Computed values

## a-SiO₂ with 4.1 OH/nm², reaction O-H* + AlMe2(OiPr) → O-AlMe(OiPr)* + CH4 (first ligand exchange), 1.45 nm² supercell
ωB97M-V//r2SCAN+rVV10 with a CCSD(T) cluster correction results
remark: not checked against measurements; one patch of a glass that a learned potential made; the reference surface relaxed to a lower form
E_ads of the unreacted molecule (negative = bound): -1.74 eV
reaction energy after desorption of the gaseous product, relative to the separated reactants: -3.14 eV
reaction energy excluding product desorption (separated reactants to adsorbed products): -2.38 eV